Calculated properties

Calculations on Rb4Al3InGa2 [Imm2, no. 44] with PET-OMat-S (machine-learned potential) yield a formation energy per atom of -0.04 eV/atom.
With LDA, we obtain for Zr2Ag2In3Sn [Fmmm, no. 69] (remark: doubtful: it includes the strain energy of another functional's geometry) a formation energy per atom of -0.33 eV/atom.
Calculations on a nanosheet of GaAlSe3 [Cmc21, no. 36] (1 layer) with r2SCAN+D4 (remark: doubtful: it includes the strain energy of another functional's geometry) yield a formation energy per atom of -0.80 eV/atom.
Calculations on ordered In0.5Ga0.5Bi [C2/m, no. 12] with PBEsol yield a formation energy per atom of 0.04 eV/atom.